r2SCAN+rVV10 gives tetragonal CuAg3Cl4 (#121) a ΔE(VB1–VB2) of 0.51 eV.
r2SCAN+rVV10 gives orthorhombic La5Si2P2 (#64) a d ln μ/d ln V of the magnetic moment μ of 8.16 and a bulk modulus of 69.1 GPa.
r2SCAN+rVV10 gives HAsO2 (Pna21) an oxygen 2p occupation number per atom of 4.9 and a VBM-referenced center of mass of the occupied O 2p partial DOS of -3.63 eV.
DFT (r2SCAN) gives monoclinic Nb2TiTe4 (#12) a mean Bader basin volume V_Bader of Ti of 12.3 Å³, a mean Bader basin volume V_Bader of Nb of 16.3 Å³ and a mean Bader basin volume V_Bader of Te of 31.9 Å³.
DFT (r2SCAN) gives orthorhombic V2CaBaO7 (#62) a theoretical energy band gap of 3.6 eV.
r2SCAN+U gives monoclinic MoPuF6 (#12) a Pu spin moment magnitude (with SOC) of 4.35 μB, a Mo spin moment magnitude (with SOC) of 1.71 μB and a net spin moment μ_S from a spin-orbit calculation of 7.86 μB per formula unit.
DFT (r2SCAN) gives orthorhombic V3GeN (#63) a size of the N NMR quadrupolar coupling C_Q of 0.596 MHz and a highest pure quadrupole resonance frequency of nitrogen of 0.528 MHz.
DFT (r2SCAN) gives monoclinic CoZr2 (#12) an electronic density of states at the Fermi level N(E_F) of 0.81 per eV per atom.
r2SCAN+rVV10 predicts that trigonal RuHgKCl6 (#149) has a Ru spin moment magnitude (with SOC) of 0.71 μB.
DFT (r2SCAN) gives tetragonal Rh4TiMg2Ge (#123) an average interband contribution to Im(ε) in the 800–2500 nm range of 24.
r2SCAN+rVV10 gives triclinic OsC6N4H8Cl4 (#2) a hole effective mass at 4° from [101] of 12 m_0.
DFT (r2SCAN) gives tetragonal Rh3Y2Ca (#123) an yttrium 4d occupation number per atom of 2.0, a barycentre of the filled part of the Y 4d band referenced to the Fermi energy of -2.36 eV, a rhodium 4d occupation number per atom of 8.6 and a barycentre of the filled part of the Rh 4d band referenced to the Fermi energy of -2.09 eV.
DFT (r2SCAN) predicts that orthorhombic NbInO4 (#63) has an elastic shear modulus of 36.4 GPa, a Young's modulus (Y) of 94.0 GPa, a ν of 0.29, a theoretical density of 5.09 g/cm³, a bulk modulus of 69.3 GPa and a universal elastic anisotropy (A_U) of 0.77. In the lab, NbInO4 (wolframite, P2/c) shows a bulk modulus of 179 GPa.
DFT (r2SCAN) gives tetragonal InRhCa2Sr (#123) a μ_0M_s of 0.062 T and a spin polarization at E_F of 16 %.
r2SCAN+rVV10 shifted to the HSE06 gap gives trigonal Sr2RaSb2 (#164) a theoretical onset energy in excess of the band gap E_g of 0.20 eV, an E_onset (direct absorption, α = 10/μm) of 2.43 eV, a direct optical absorption coefficient α at λ = 589 nm of 3.1 per μm and an ideal solar cell efficiency η (thickness L = 0.5 μm, direct absorption) of 18.9 %.
DFT (r2SCAN) gives HfNiRhAl (F-43m) a Fermi-level DOS projected onto Hf 5d orbitals (per eV per Hf atom) of 0.29, a Fermi-level DOS projected onto Ni 3d orbitals (per eV per Ni atom) of 0.33, a Fermi-level DOS projected onto Rh 4d orbitals (per eV per Rh atom) of 0.35 and a Fermi-level DOS projected onto Al 3p orbitals (per eV per Al atom) of 0.17.
DFT (r2SCAN) predicts that orthorhombic Pd8Mn2S (#71) has a plasma frequency of 2.74 eV, an RMS Fermi velocity of 3.51 ×10⁵ m/s, a product of resistivity and mean free path of 25.0 ×10⁻¹⁶ Ω m², a smallest principal plasma frequency of 1.87 eV, a largest intraband plasma frequency of 3.11 eV and a resistivity scaling figure of merit ρλ for the best axis of 20.0 ×10⁻¹⁶ Ω m².
hybrid DFT (HSE06) predicts that monoclinic MoSr2Na3O6 (#12) has a size of the largest magnetic moment inside any molybdenum atomic sphere of 0.55 μB.
hybrid DFT (HSE06) predicts that triclinic VMn2O4 (#1) has a theoretical E_g^dir of 1.22 eV.
DFT (r2SCAN) gives orthorhombic AuPt3O6 (#65) a net magnetization of 0.1 Bohr magnetons per atom.
DFT (r2SCAN) gives orthorhombic NiCeC2 (#38) a V_zz(Ni) of 1.42 ×10²¹ V/m², an asymmetry parameter of the electric field gradient at Ni of 0.21, a size of the Ni NMR quadrupolar coupling C_Q of 5.57 MHz, a highest pure quadrupole resonance frequency of nickel of 2.81 MHz, a V_zz(C) of -2.76 ×10²¹ V/m² and an asymmetry parameter of the electric field gradient at C of 0.15.
DFT (r2SCAN) gives La5Pt4AuAl15 (I4mm) a mean atomic volume of 20 Å^3/atom.
DFT (r2SCAN) gives tetragonal Mn2ThGe2 (#139) an elastic shear modulus of 63.9 GPa, a Young's modulus (Y) of 157 GPa, a ν of 0.23, a theoretical density of 8.58 g/cm³, a bulk modulus of 97.0 GPa and a universal elastic anisotropy (A_U) of 0.14.
r2SCAN+U gives tetragonal UEu2F8 (#139) a real part of the dielectric function at 633 nm of 2.7 and an imaginary part of the relative permittivity at 633 nm of 0.04.
r2SCAN+rVV10 gives monoclinic Ta2MnTe6 (#12) a manganese 3d occupation number per atom of 5.5, a barycentre of the filled part of the Mn 3d band referenced to the Fermi energy of -3.34 eV, a tantalum 5d occupation number per atom of 4.1, a barycentre of the filled part of the Ta 5d band referenced to the Fermi energy of -2.40 eV, a tellurium 5s occupation number per atom of 1.8 and a barycentre of the filled part of the Te 5s band referenced to the Fermi energy of -11.35 eV.
DFT (r2SCAN) gives Pb2PuO5 (C2/m) a CB effective mass m_n* within the layers of 5.0 m_0, a m_e* (DOS) of 6.8 m_0, a N_C (300 K) of 4.4e+20 cm⁻³, a ΔE to next CB (same spin) of 0.12 eV, an effective mass of holes within the layers of 40 m_0 and a m*_DOS,h of 23 m_0.
DFT (r2SCAN) gives tetragonal MnSmSbO (#129) a size of the Sb NMR quadrupolar coupling C_Q of 45.8 MHz, a highest pure quadrupole resonance frequency of antimony of 13.7 MHz, a V_zz(O) of -0.038 ×10²¹ V/m², an asymmetry parameter of the electric field gradient at O of 0.00, a size of the O NMR quadrupolar coupling C_Q of 0.024 MHz and a highest pure quadrupole resonance frequency of oxygen of 0.007 MHz.
DFT (r2SCAN) predicts that Ag3Bi (P63/mmc) has a theoretical band gap including spin-orbit coupling of 0.00 eV.
DFT (r2SCAN) gives orthorhombic In9Ni4Pr11 (#65) a praseodymium 5d occupation number per atom of 2.3, a barycentre of the filled part of the Pr 5d band referenced to the Fermi energy of -1.83 eV, a nickel 3d occupation number per atom of 8.9, a barycentre of the filled part of the Ni 3d band referenced to the Fermi energy of -1.77 eV, an indium 5s occupation number per atom of 1.2 and a barycentre of the filled part of the In 5s band referenced to the Fermi energy of -5.59 eV.
DFT (r2SCAN) predicts that Ca3Cu2Ge4 (C2/m) has an average interband contribution to Im(ε) in the 800–2500 nm range of 15.
r2SCAN + SOC predicts that trigonal AgTlTeCl6 (#149) has a r2SCAN E_g w/ SOC of 2.02 eV.
DFT (r2SCAN) gives tetragonal AlAu4Y5 (#123) a real part of the dielectric function at 633 nm of -3.9 and an imaginary part of the relative permittivity at 633 nm of 13.